Computed values

* silicon, hydrogen interstitial defect complexed with gold at a substitutional site, charge +1, spin 1/2, about C1 symmetry, nucleus: Si with 4 Si at 2.35 to 2.36 Å, 3.78 Å from the atom with the most spin: PBEsol on HSE06 geometries (remark: the isotropic part lacks core polarization) Si-29 contact hyperfine constant -12.6 MHz, anisotropic part b of the silicon-29 hyperfine interaction (where A∥ = a + 2b) -3.88 MHz